Simulation summary

crystal, symmetry, system, theory, remark, result
BaMg2AgGa, I4mm, "La substituting for Ba, 1 in 5", HSE06, -, density of states N(E) averaged over approximately EF ± 0.4 eV 0.547 states/eV per atom
AlFe3, "P4/mmm, tetragonal", "Co atom occupying a Fe lattice site (next to 4 Al and 10 Fe), 1 in 24", r2SCAN, -, density of states N(E) averaged over approximately EF ± 0.4 eV 0.531 states/eV per atom; spin polarization near EF -35.05 %; total magnetic moment per cell 58.32 μ_B; highest spin moment of any atom 2.802 μ_B
Ti3MoSi4, Pmmm, -, r2SCAN, -, density of states N(E) averaged over approximately EF ± 0.4 eV 0.568 states/eV per atom
MgLaZnIn2, I-4m2, "Ag substituting for In, 1 in 10", r2SCAN, -, density of states N(E) averaged over approximately EF ± 0.4 eV 0.391 states/eV per atom
MoTaN, "Cm, monoclinic", "B atom occupying a N lattice site, 1 in 12", r2SCAN, -, density of states N(E) averaged over approximately EF ± 0.4 eV 0.553 states/eV per atom
CoIr2V, "P4/mmm, tetragonal", "Ti atom occupying a vanadium lattice site, 1 in 8", r²SCAN+SOC, -, density of states N(E) averaged over approximately EF ± 0.4 eV 0.609 states/eV per atom
ZnPd9Ta2, "P4/mmm, tetragonal", "Ti atom occupying a Ta lattice site, 1 in 8", HSE06, doubtful, density of states N(E) averaged over approximately EF ± 0.4 eV 0.123 states/eV per atom
SnInNi2, "Pmm2, orthorhombic", "neutral missing Sn atom (site 3 of 3), 24-atom cell", PBEsol, -, density of states N(E) averaged over approximately EF ± 0.4 eV 0.551 states/eV per atom
PdCo3Fe2, "P3m1, trigonal", -, WC, -, density of states N(E) averaged over approximately EF ± 0.4 eV 1.278 states/eV per atom; spin polarization near EF -36.88 %; highest spin moment of any atom 2.614 μ_B
Pd3S, "Cmcm, orthorhombic", "Sb atom occupying a Pd lattice site (10-fold site), 4.17% Sb", HSE06, -, density of states N(E) averaged over approximately EF ± 0.4 eV 0.339 states/eV per atom
Ni2Co3Si10, "I4/mmm, tetragonal", -, LDA, -, density of states N(E) averaged over approximately EF ± 0.4 eV 0.214 states/eV per atom
Pt3Al, P4/mbm, "Nb substituting for Pt (site 3 of 3), 1 in 24", HSE06, -, density of states N(E) averaged over approximately EF ± 0.4 eV 0.334 states/eV per atom